Calculated properties

* Cr2NPtV in P4/mmm: r²SCAN V-site μ_spin magnitude (incl. SOC) 0.00 μ_B, Cr-site μ_spin magnitude (incl. SOC) 2.16 μ_B, net μ_spin (SOC) 0.00 μB per formula unit
* NbSn2 in P6_222: r²SCAN ρλ along the worst axis 22.5 ×10⁻¹⁶ Ω m²
* La3Sn4 in Cmcm: r²SCAN first-neighbor distance r(Sn–Sn) 2.95 Å, NN La–Sn separation 3.25 Å
* S-phase Al2CuMg: r²SCAN bulk modulus 87 GPa
* Br3CuH2O2Pb2 in I4_1/acd: r²SCAN+rVV10 number of electrons in occupied 6s states per Pb atom 1.9, DOS-weighted average of E − E_VBM over occupied Pb 6s states -7.11 eV, number of electrons in occupied 6p states per Pb atom 1.0, DOS-weighted average of E − E_VBM over occupied Pb 6p states -4.20 eV, number of electrons in occupied 3d states per Cu atom 9.8, DOS-weighted average of E − E_VBM over occupied Cu 3d states -0.93 eV
* Ag2HgGeTe4 in I-4: r²SCAN+rVV10 ∂E_g/∂p 46.8 meV/GPa, calculated band gap volume deformation potential -2.17 eV, calculated logarithmic volume derivative of the minimum direct bandgap -2.17 eV, incompressibility K 46.3 GPa
* In2O6VZn in P1: r²SCAN+U conduction-band effective mass at 12° from [1−10] 2.0 m_0, conduction-band effective mass at 16° from [110] 2.5 m_0, electron effective mass along a direction 17° from the reciprocal axis c* 7.6 m_0
* Bi4La3Y in Cmmm: r²SCAN+rVV10 interband contribution to ε_2 at 3 eV 13, interband contribution to ε_2 at 5 eV 10
* FePd6Zr in P4/mmm: r²SCAN plasma frequency 3.59 eV, rms band velocity at the Fermi level 5.04 ×10⁵ m/s, ρλ 23.1 ×10⁻¹⁶ Ω m², ħω_p,min 2.83 eV, maximum plasma energy ħω_p 3.92 eV, resistivity × MFP along the best axis 20.2 ×10⁻¹⁶ Ω m²
* B4CaV in P6/mmm: r²SCAN plasma frequency 3.78 eV, rms band velocity at the Fermi level 3.69 ×10⁵ m/s, ρλ 13.8 ×10⁻¹⁶ Ω m², ħω_p,min 2.53 eV, maximum plasma energy ħω_p 4.27 eV, resistivity × MFP along the best axis 11.3 ×10⁻¹⁶ Ω m²
* Cl6Na3Ti in P2_1/c: r²SCAN+U bulk modulus 25 GPa
* Cs2CaZnAs2 in Ibam: r²SCAN+rVV10 shifted to the HSE06 gap index of refraction along a at a wavelength of 589 nm 3.19, index of refraction for b-polarized light (589 nm) 2.93, real part of the refractive index for E ∥ c at 589 nm 3.22
* NbV2Pt9 in P4/mmm: r²SCAN E_form -0.57 eV/atom
* F12Na6Ru in P-1: r²SCAN NN Ru–F separation 1.87 Å, first-neighbor distance r(F–F) 2.01 Å, NN Na–F separation 2.15 Å
* B2CoIr2Sc in Cmmm: r²SCAN number of electrons in occupied 3d states per Sc atom 1.8, Sc 3d-band center vs. E_F (occupied states) -2.67 eV, number of electrons in occupied 3d states per Co atom 7.9, Co 3d-band center vs. E_F (occupied states) -2.09 eV, number of electrons in occupied 5d states per Ir atom 7.8, Ir 5d-band center vs. E_F (occupied states) -4.00 eV
* Ca8Pd3Pt2 in Cmmm: r²SCAN lightness (L*) 83, CIELAB a* (+ red, − green) -3, CIE b* 9, C*_ab 9